CoGa2Al6 (P-62m) by r²SCAN => E_f -0.12 eV/atom
(110) D022 niobium trialuminide surface (I4/mmm, #139) by r²SCAN => surface formation energy 2.06 J m-2